DFT results

rev-vdW-DF2 predicts that subsurface interstitial N beneath the Mo/Si-terminated tetragonal MoSi2(110) surface (weakest-bound N at 9.3 atoms/nm² (5/cell), most stable site at 2.15–4.3 Å depth, others still adsorbed) (remark: this method missed its lab check on pure metals; the layer reconstructs the surface, and other reconstructions may be lower; reference state: metastable, as a structure with another adatom moved lies lower) has an energy with respect to surface-adsorbed N of 1.86 eV.